| compound | space group | theory | 300 K effective density of valence-band states N_V [cm^-3] | E(VB) − E(VB−1) in the spin channel of the valence-band maximum [eV] | energy separation between the spin-up and spin-down valence-band maxima [eV] |
|---|---|---|---|---|---|
| Ce1 Na1 Se4 | P4/nbm | r2SCAN+rVV10 | 1.7e+20 | 0.00 | 0.45 |